First-principles data

wurtzite aluminum nitride (P63mc), vacancy–Mg defect pair (V(Al)–Mg(Al)), charge 0, spin 1, about Cs symmetry / DD-PBE0 on HSE06 geometries (remark: the ground state is unsure; may be spin-contaminated) / net spin on all the Al atoms: 0.02 electrons / net spin on all the Mg atoms: 0.00 electrons / net spin on all the N atoms: 1.98 electrons
alpha-Al2O3 (R-3c), C on O's site next to Ga on Al's site, charge -1, spin 1/2, about C1 symmetry / HSE06 / net spin on all the Al atoms: 0.09 electrons / net spin on all the C atoms: 0.73 electrons / net spin on all the Ga atoms: 0.02 electrons / net spin on all the O atoms: 0.16 electrons